{"formula": "ordered WS1.5Te0.25Se0.25", "sg": "Cm", "xc": "optPBE-vdW", "calculated band gap [eV]": 1.06}
{"formula": "Pb3SnSe3Te", "sg": "R3m", "case": "biaxially strained by -2% in the (0001) plane", "xc": "DFT (PBEsol)", "calculated band gap [eV]": 0.00}